Calculated properties

With DFT (r2SCAN), we obtain for As1 Br1 Sr2 in R-3m (+3.6% (0001) biaxial strain, out-of-plane dimension fixed) a total (electronic + ionic) dielectric constant of 15.
Calculations on VIrPd in P63/mmc with mBEEF yield a formation enthalpy of -0.2 eV atom⁻¹.
Calculations on Se3 Sr1 in Pc with DFT (r2SCAN) (remark: doubtful) yield a total (electronic + ionic) dielectric constant of 11.
With hybrid DFT (HSE06), we obtain for Al1 Hf1 Zr6 in P-6m2 (remark: without LO-TO splitting) a top zone-centre optical mode of 232 cm⁻¹.